Simulation summary

rhombohedral K2 Nb1 O6 Ta1 [R3m] by DFT (LDA) → V/N 12.3 Å³/atom
corundum-type V2O3 [R-3c], spins ferromagnetic by DFT-PBE → formation enthalpy -2.29 eV per atom [expt.: V2O3 (hexagonal, R-3c): formation enthalpy = -1218.8 kJ/mol (298 K)]
monoclinic Ge1 O4 Si1 [Cc], (001)-plane biaxial strain: +0.8% by PBE0@PBE → theoretical electronic band gap 6.78 eV
GaAlPSb [Pmm2] by DFT-PBE → lowest zone-center optical phonon frequency (negative if imaginary) 75.85 cm^-1
Ti3MoSi4 [Pm], +2% uniaxial strain along [010] by DFT-PBE → longest Mo bond length in the first coordination shell 2.688 Å, average lateral strain -0.673 %
orthorhombic Cu3 Ni1 [Cmmm] by PET-OMat-S (machine-learned potential) → V/N 11.5 Å³/atom
rhombohedral Al1 C1 Hf1 W1 [R3m] by DFT-PBEsol → mean density of states in a window of roughly ±0.2 eV centred on E_F 0.443 states/eV per atom, Fermi velocity averaged over the Fermi surface 4.050 10⁵ m/s
cubic perovskite CsHgF₃, +2% biaxial (001) strain at constant perpendicular cell length by HSE06+D3(BJ) → theoretical electronic band gap 2.40 eV
orthorhombic Ge1 S2 Sn1 [Pmc2₁] by rev-vdW-DF2 → V/N 22.6 Å³/atom
rhombohedral Li4 Nb1 O8 Zn3 [R3̄m] by revPBE → V/N 10.1 Å³/atom
rhombohedral Al3 Ga1 O6 [R3], uniaxial strain ∥ [0001]: -2% by DFT-PBE → cell parameter a 4.892 Å, cell length c 12.98 Å, mass per unit volume 4.569 g/cm³, average distance from each atom to its closest neighbor 1.882 Å, min. Al–1NN distance 1.875 Å, longest Al bond length in the first coordination shell 1.992 Å
rhombohedral In1 N5 Y4 [R3̄m] by PET-OMat-S (machine-learned potential) → lowest zone-center optical phonon frequency (negative if imaginary) 75.54 cm^-1
Pd3AuInSn [P3m1] by LAK → formation enthalpy -0.38 eV per atom
cubic Ca1 Zn5 [F4̄3m] by DFT-PBE → V/N 17.9 Å³/atom
Pt5Ge2Si3 [C2/m] by DFT-PBEsol → first-shell ⟨d⟩ at the Pt site 2.947 Å
RbAlO2 [Fd-3m], +2.4% biaxial strain in the (001) plane, other dimensions held by RPBE → total energy per atom referenced to zero strain 10.90 meV/atom, mean biaxial stress (tension positive) 3.987 GPa